Task: estimate the derived from HSE06 and from an estimate of the branch point (r2SCAN+rVV10) result for HgCdS2 in I-42d.
Answer: shifted height of the branch point above the conduction-band bottom 0.14 eV